Calculated properties

r2SCAN+rVV10 run on C17H15BrO (C2) finished: bulk elastic modulus = 12 GPa
r²SCAN run on Y-Rh-Zn compound YRhZn (Cmcm) finished: bulk elastic modulus = 110 GPa
r²SCAN run on lithium rhodium silicide (LiRh2Si2) (P4/mbm) finished: bulk elastic modulus = 180 GPa
r2SCAN+U run on zinc cobalt fluoride (ZnCo2F6) (P-31m) finished: bulk elastic modulus = 110 GPa
r2SCAN+rVV10 run on C2H14B2N2 (P2_1/c) finished: bulk elastic modulus = 10 GPa
r²SCAN run on Zr-Pd compound ZrPd3 (Pm-3m) finished: bulk elastic modulus = 187 GPa
r2SCAN+U run on AgNi(SO4)F (P-1) finished: bulk elastic modulus = 64 GPa
r²SCAN run on Y-Co-Al compound Y4Co3Al16 (P4/mmm) finished: bulk elastic modulus = 98 GPa